Simulation summary

- gas-phase dissociation NiCl2(tmeda)⁻ (rearranged) → NiCl2⁻ + tmeda, tmeda: tetramethylethylenediamine: ωB97M-V//ωB97X-D3(BJ) (remark: not checked against measurements) dissociation energy at 0 K 0.46 eV
- gas-phase dissociation Se(NHMe)(NEtMe)⁻ (in loosely held pieces) → Se(NEtMe)⁻ + NHMe: ωB97M-V//ωB97X-D3(BJ) (remark: not checked against measurements; the ion is at best metastable) dissociation energy at 0 K 0.41 eV
- VCl₂(NiPr₂)⁻ + Cl dissociation channel of isolated VCl₃(NiPr₂)⁻: ωB97M-V//ωB97X-D3(BJ) (remark: not checked against measurements) dissociation energy at 0 K 4.36 eV
- the gas-phase dissociation Sc(NEtMe)2(OH)⁻ → Sc(NEtMe)2 + OH⁻: ωB97M-V//ωB97X-D3(BJ) (remark: not checked against measurements) dissociation energy at 0 K 4.04 eV
- C₂H₄⁺ formation by elimination of neutral Cr(CO)₅ from gas-phase Cr(C₂H₄)(CO)₅⁺: ωB97M-V//ωB97X-D3(BJ) (remark: not checked against measurements; far from the other functionals; the double hybrid and the other functionals disagree) dissociation energy at 0 K 4.15 eV
- gas-phase dissociation P(NH2)(NHtBu)2⁺ → P(NH2)(NHtBu) + NHtBu⁺ (rearranged): ωB97M-V//ωB97X-D3(BJ) (remark: not checked against measurements) dissociation energy at 0 K 1.35 eV
- gas-phase dissociation Pt(MeCp)Me2(NH2)⁻ (rearranged) → Pt(MeCp)Me(NH2) + CH3⁻: ωB97M-V//ωB97X-D3(BJ) (remark: not checked against measurements) dissociation energy at 0 K 2.79 eV
- gas-phase dissociation YCl2(NMe2)⁻ → YCl2 + NMe2⁻: ωB97M-V//ωB97X-D3(BJ) (remark: not checked against measurements) dissociation energy at 0 K 4.27 eV
- the gas-phase dissociation YCp2(SH)⁺ → YCp2 + SH⁺: ωB97M-V//ωB97X-D3(BJ) (remark: not checked against measurements) dissociation energy at 0 K 6.73 eV
- the gas-phase dissociation Zr(NCO)(NMe2)3⁻ → Zr(NMe2)3⁻ + NCO: ωB97M-V//ωB97X-D3(BJ) (remark: not checked against measurements) dissociation energy at 0 K 5.42 eV
- gas-phase dissociation Co(iPr-amd)2⁺ → Co(iPr-amd) + iPr-amd⁺ (rearranged), iPr-amd: N,N'-diisopropylacetamidinato: ωB97M-V//ωB97X-D3(BJ) (remark: not checked against measurements) dissociation energy at 0 K 3.14 eV